Ga1 N1, V_Ga–V_N, charge +2, spin 1, about Cs symmetry, nucleus: Ga with 4 N at 1.92 to 1.95 Å, 1.92 Å from the atom with the most spin, mean of 2 alike by DD-PBE0 on HSE06 geometries => e²qQ/h for ⁶⁹Ga -11.0 MHz, Voronoi spin population of the atom -0.004 electrons